Simulation summary

We ran r2SCAN+rVV10 on C13H10N4O4 [P-1] and found that its electron effective mass along an axis tilted 12 degrees from [101] is 1.2 m₀, its electron effective mass along an axis tilted 14 degrees from [1−1−1] is 8.2 m₀ and its electron effective mass along an axis tilted 16 degrees from [11−1] is 15 m₀. We ran HSE06 on RbLiTeO3·2H2O [P1] and found that its computed min. direct gap is 5.63 eV, its computed band gap including spin-orbit coupling is 5.20 eV and its computed smallest same-k valence-to-conduction gap with SOC is 5.60 eV. When CaMnHf2N4 [Cmcm] is calculated with r²SCAN, the total magnetic moment per atom is 0.00 μB/atom. When Ti4VSe8 [C2/m] is calculated with HSE06, the computed energy gap is 0.08 eV. When CsKReF6 [P-31c] is calculated with r²SCAN, the onset of opposite-spin states below the top of the valence band is 3.83 eV and the opposite-spin conduction band edge above the CBM is 0.89 eV. We ran r²SCAN on Hf2ZnGa [Amm2] and found that its unscreened Drude ħω_p is 4.91 eV, its lowest of the three principal unscreened plasma energies is 3.98 eV, its lowest plasmon frequency is 16.67 eV, its total solar absorptance of an opaque surface is 47 %, its luminous transmittance of a 10 nm thick film is 37 % and its bandwidth of hyperbolic dispersion is 0.00 eV. When Rb3PrSm2Se6 [C2/m] is calculated with r2SCAN+rVV10, the energy spacing of the two uppermost valence bands is 0.00 eV. When Y8As3Te4Se [R-3m] is calculated with r2SCAN+rVV10, the optical absorption per unit volume of a small spherical particle in water between 400 and 700 nm is 13 μm²/μm³ and the optical absorption per unit volume of a small spherical particle in water between 700 and 1350 nm is 17 μm²/μm³. We ran r²SCAN on MnRhZn6 [P-6m2] and found that its V_zz at the Mn nucleus is 2.48 ×10²¹ V/m², its EFG asymmetry parameter η at the Mn site is 0.00, its magnitude of the Mn quadrupole coupling constant is 19.8 MHz, its highest pure quadrupole resonance frequency of manganese is 5.94 MHz, its V_zz at the Rh nucleus is -1.62 ×10²¹ V/m² and its EFG asymmetry parameter η at the Rh site is 0.00. When YRuAl [Pbcm] is calculated with r²SCAN, the plasma frequency ω_p is 2.72 eV, the v_F,rms is 2.93 ×10⁵ m/s, the ρ_0λ product is 20.8 ×10⁻¹⁶ Ω m², the plasma frequency along the direction where it is lowest is 2.24 eV, the largest principal plasma frequency is 3.16 eV and the electrical resistivity times electron mean free path (ρ·λ) for transport along the best axis is 16.6 ×10⁻¹⁶ Ω m². When Cu2Al2TeSe3 [C2] is calculated with r²SCAN, the average net Bader charge per Cu atom is 0.37 e, the average net Bader charge per Al atom is 2.15 e, the average net Bader charge per Te atom is -1.12 e and the average net Bader charge per Se atom is -1.31 e. When C14H22Cl4N4 [P-1] is calculated with r2SCAN+rVV10, the pressure derivative of the band gap is -65.9 meV/GPa, the computed ∂E_g/∂(ln V) is 0.92 eV, the computed logarithmic volume derivative of the minimum direct bandgap is 0.74 eV and the bulk modulus −V(∂P/∂V) is 14.0 GPa.